Calculated properties

InAl2N3 (Cmc2_1); HSE; calculated bandgap 3.55 eV
Th2C2Se (C2/c); r²SCAN; density 9.36 g cm⁻³; decomposition energy ΔE_d (compound minus competing phases) -97 meV per atom; cohesive energy 7.04 eV atom⁻¹; DOS at the Fermi level 0.31 per eV per atom